{"formula": "Nb3As2S2", "sg": "P63/mmc", "xc": "r2SCAN", "bulk modulus K [GPa]": 59}
{"formula": "CaAlGeN3", "sg": "Cc", "xc": "r2SCAN", "bulk modulus K [GPa]": 138}
{"formula": "Ni₂TlP₂", "sg": "I4/mmm", "xc": "r2SCAN", "bulk modulus K [GPa]": 49}
{"formula": "LiMg4AlV4O10", "sg": "P21/m", "xc": "r2SCAN+U", "bulk modulus K [GPa]": 172}
{"formula": "ZnGe₂F₆", "sg": "Pmn2₁", "xc": "r2SCAN+rVV10", "bulk modulus K [GPa]": 32}
{"formula": "VFeRuAl", "sg": "P4/nmm", "xc": "r2SCAN", "bulk modulus K [GPa]": 246}
{"formula": "Co2Ga2GeSb", "sg": "R3m", "xc": "r2SCAN", "bulk modulus K [GPa]": 122}
{"formula": "Sc₆CoSb₂", "sg": "P6̄2m", "xc": "r2SCAN", "bulk modulus K [GPa]": 78}
{"formula": "KTiON", "sg": "P4/nmm", "xc": "r2SCAN", "bulk modulus K [GPa]": 87}
{"formula": "Sc₃Hf₃C₅", "sg": "C2/m", "xc": "r2SCAN", "bulk modulus K [GPa]": 151}
{"formula": "Nb2Ni3Si", "sg": "P63/mmc", "xc": "PBEsol", "bulk modulus K [GPa]": 233}
{"formula": "Sc₂S₃", "sg": "R3̄m", "xc": "r2SCAN+D4", "bulk modulus K [GPa]": 37}